formula  space group  system  functional  remark  result
zircon (ZrSiO4)  -  Ir on the Si site (IrSi), atoms exchanged with reservoirs of the pure elements  HSE06  a hybrid suits this metal reservoir poorly; not checked against measurements  formation energy with the Fermi level at midgap 9.94 eV; equilibrium charge state for a mid-gap Fermi level 0.00 e; defect formation energy at the valence band maximum (q = +3) 6.15 eV; defect formation energy at the valence band maximum (q = +2) 6.46 eV; defect formation energy at the valence band maximum (q = +1) 7.75 eV; defect formation energy at the valence band maximum (q = 0) 9.94 eV
(2×1)-reconstructed Si0.5Ge0.5(100) surface with each dimer atom terminated by one hydrogen atom  -  etch step H2O2(g) → H2O (near the surface, with no covalent bond to it) + O (on a further Si and a further Si), with the surface's Si-Si parted (the first reaction of H2O2 near the Si-Ge back bond of (*Ge)2(*GeH)SiH), near the site: one Ge that starts bonded to Si at 2.39, Si at 2.40, Si at 2.44 and Ge at 2.45 Å, 1.22 nm² cell  rev-vdW-DF2//r2SCAN+rVV10  r2SCAN+rVV10 missed its lab check on barriers; another bond may react more easily; one random arrangement of the alloy  barrier height ΔE‡ above the adsorbed pre-reaction complex 0.55 eV; E(TS) − E(separated reactants) 0.27 eV; ΔE‡_rev 4.93 eV; overall activation energy (maximum energy increase from any state to any subsequent state) 0.55 eV
otherwise clean GaP(110) surface  -  reaction Cl* + H* → HCl(g) (recombinative desorption) at two top atoms that face each other across a trough (Ga-Cl and P-H), 1.25 nm² supercell  r2SCAN+rVV10  the saddle may be that of another motion  TS bond length of the new Cl-H bond 1.28 Å; TS bond length of the scissile P-H bond 3.69 Å; TS bond length of the scissile Ga-Cl bond 2.77 Å
single Ge adatom on 1L-MoTe2  -  -  HSE06//r2SCAN+rVV10  the same calculation in r2SCAN+rVV10 missed its lab check on barriers; functionals disagree on its spin  hopping diffusion barrier E_hop along the lowest-barrier direction 0.109 eV
alpha-CaF2  -  interstitial Br (Br_i) diffusion, path: the lowest for long-range travel within one plane, charge -1  r2SCAN  a rival form or path lies close; it may have changed its form; not checked against measurements  diffusion barrier at -1.5% volume change under isotropic (hydrostatic) strain 0.253 eV; diffusion barrier at +1.5% volume change under isotropic (hydrostatic) strain 0.349 eV; lowest migration barrier over all orientations under -2% biaxial strain in the (001) plane 0.117 eV; minimum hopping barrier among orientations at ε = -1% under uniaxial stress σ ∥ [110] 0.296 eV
the gas-phase protolysis Al(CH3CH(CH3)O)(CH3)2 + CH3C(O)OH → Al(CH3CH(CH3)O)(CH3C(O)O)(CH3) + CH4  -  -  ωB97X-D3(BJ)  -  r(Al–O) for the bond formed in the first product 1.92 Å; Mayer bond order of the first product's new aluminum–oxygen bond 1.24; q_Hirshfeld(Al) in product 1 0.57 e; r_H–C (new bond in product 2) 1.10 Å; Mayer bond order of the new H-C bond in the second product 1.00
a-InGaZnO (In:Ga:Zn = 3:2:1)  -  O atom (bonded to 2 In and 1 Ga; 2.32 Å from the defect) at interstitial H (charge -1; as H on metal; nearest metals Ga at 1.7 Å, Zn at 1.7 Å, Ga at 2.4 Å, In at 2.9 Å and In at 2.9 Å)  r2SCAN  not checked against measurements; a learned potential made the glass; usually not the lowest form at this charge; without the cell's charged background, about 0.2 eV higher per unit of positive charge; with the core hole its sign may differ  initial-state chemical shift of the O 1s binding energy from its mean in the defect-free film -0.53 eV; change in the atom's initial-state O 1s binding energy on introducing the defect -0.25 eV
the aqueous half-reaction [Te(OH)6] + 2 e⁻ ⇌ [TeO3]²⁻ + 3 H2O  -  -  ωB97M-V/SMD//B3LYP-D4 with 12 explicit outer waters plus a DLPNO-CCSD(T) correction found without them  the method's mean absolute error on like measurements is 0.08 V  standard reduction potential E° versus the standard hydrogen electrode 0.54 V
O interstitial near the amorphous HfO2/amorphous In2O3 interface  -  in amorphous In2O3, 6.8 Å away from interface 1, relaxed coordination 1 × In + 2 × O in charge state +2 and 4 × In in charge state -2  r2SCAN  one site in one model; a metastable level in HSE06; the glass itself may hold the carrier; the defect moves or rebonds away from this site; its depth differs with its charge; the same calculation in HSE06 missed its lab check  thermodynamic charge-state transition energy (+2/+1) measured from the valence band top of amorphous In2O3 0.89 eV
SiH4* + F* → SiH3* + HF* on Mo(321) (10.8 F/nm² precoverage)  -  surface cell area 1.11 nm²  r2SCAN+rVV10//rev-vdW-DF2  the same calculation in rev-vdW-DF2 missed its lab check on clean surfaces' barriers; the layer rearranges into a higher form than its reference, and a lower one may exist  reverse barrier height, E_b,rev, from products at infinite separation on the surface 1.05 eV
an NbOI2-type monolayer of NbOClI (Cl above, I below)  -  in a form with the cell's two metals shifted opposite ways, on the polar form's lattice  r2SCAN+rVV10  not checked against measurements  E − E_polar 4.04 meV per 8-atom cell
rutile SnO2  P42/mnm  Ni on Sn's site, charge -1, spin 3/2, about D2h symmetry, nucleus: Ni with 6 O at 2.00 to 2.03 Å, part of the defect and with the most spin  HSE06  the ground state is unsure  N↑ − N↓ in the atom's Voronoi cell 2.209 electrons; integrated s spin density inside the atomic PAW sphere 0.001 electrons; local p-channel spin population (PAW-sphere projection) -0.005 electrons; d-orbital spin population in the atom's PAW sphere 2.190 electrons